When GaMnGe in P4/nmm is calculated with PBEsol, the magnetic moment is 0.69 μ_B/atom. In the lab, GaMnGe (P4/nmm) shows a saturation moment per atom of 0.553 μB (Cu2Sb type).